1. ordered Sc<sub>0.25</sub>Ga<sub>0.25</sub>Al<sub>0.25</sub>In<sub>0.25</sub>N (space group Pm, monoclinic), Cd dopant on a Sc site, 1 out of 4: r2SCAN+D3(BJ)-ATM calculated widest DOS gap near the Fermi level E<sub>F</sub> 1.575 eV, calculated highest occupied to lowest unoccupied eigenvalue gap 0.240 eV
2. Ba5S4Te (space group Immm): MACE-MPA-0 (machine-learned potential) Debye temperature from elastic constants 233.5 K
3. perovskite YGaO<sub>3</sub> (space group Pnma, orthorhombic), Se dopant on an O site (4-fold site), 1 out of 24: HSE06 hybrid DFT substitutional energy 5.95 eV
4. BeGePAs (space group I2<sub>1</sub>2<sub>1</sub>2<sub>1</sub>, orthorhombic), Si dopant on a P site, 1 out of 16: DFT (PBEsol) (remark: doubtful) substitutional energy 1.47 eV
5. ScAgZn2 (space group Fm-3m), (110) surface, 13.5 Å film: PET-OMat-S (machine-learned potential) surface energy 1.09 J/m^2
6. CrClBr2 (space group C2/m): r2SCAN+rVV10 formation energy from the elements -1.38 eV per atom
7. TiV<sub>2</sub>Mn (space group Immm, orthorhombic), (100)-oriented surface, 8.8 Å thick film: DFT-LDA mean density of states in a window of roughly ±0.2 eV centred on E<sub>F</sub> 1.069 states/eV per atom, spin polarization ratio near the Fermi energy 18.96 %, max. atomic spin moment m<sub>s</sub> 3.306 μB
8. Ir<sub>2</sub>Ni (space group I4/mmm, tetragonal), (001)-oriented surface, 10.8 Å thick film: r2SCAN meta-GGA average distance from each atom to its closest neighbor 2.564 Å, vertical distance between the film's topmost and bottommost nuclei 8.810 Å, minimum distance between any two atoms 2.539 Å
9. cubic BaFeO3 (space group Pm-3m), As substituting for Fe, 1 in 7: r2SCAN meta-GGA (remark: doubtful: the result may have an error that comes from the set-up or the analysis) max. atomic spin moment m<sub>s</sub> 3.439 μB
10. TaS<sub>2</sub>, Bi dopant on a S site in a sheet, 1 out of 24: r2SCAN meta-GGA a 3.393 Å, thickness excluding van der Waals radii 3.759 Å, doped-site bond distance d<sub>avg</sub>, averaged over the 3 nearest neighbours 2.908 Å, relative change in area per atom 0.507 %
11. Hf2NbCN2 (space group I4mm): PET-OMat-S (machine-learned potential) elastic constant C<sub>44</sub> 118.9 GPa, ν<sub>VRH</sub> 0.258, polycrystalline P-wave velocity 6.275 km/s, transverse elastic wave velocity in the polycrystal 3.585 km/s, Debye temperature from elastic constants 521.9 K
12. Ce<sub>2</sub>N<sub>2</sub>Se (space group P-3m1, trigonal), (10-11)-oriented surface, 9.1 Å thick film: HSE06 hybrid DFT electron affinity 1.34 eV
13. W<sub>3</sub>CrB<sub>4</sub> (space group Imm2, orthorhombic), (100)-oriented surface, 4.6 Å thick film: HSE06 hybrid DFT (remark: doubtful: it includes the strain energy of another functional's geometry) surface energy 3.59 J/m^2
14. CaB<sub>2</sub>N<sub>3</sub>H<sub>13</sub> (space group P2<sub>1</sub>/c, monoclinic): DFT-LDA calculated widest DOS gap near the Fermi level E<sub>F</sub> 4.512 eV, calculated highest occupied to lowest unoccupied eigenvalue gap 4.512 eV
15. SrMg<sub>2</sub>Rh<sub>2</sub> (space group I4/mmm, tetragonal), neutral interstitial H, vs. pure elements, 25 atoms/cell: r2SCAN+D3(BJ)-ATM defect formation enthalpy ΔH<sub>f</sub> -0.58 eV
16. TiCo<sub>2</sub>Al<sub>2</sub> (space group R3m, rhombohedral): EAM (force field) (remark: doubtful: it relaxed to a cell whose proportions differ from the given one's by over 8%) bulk modulus B<sub>0</sub> 107 GPa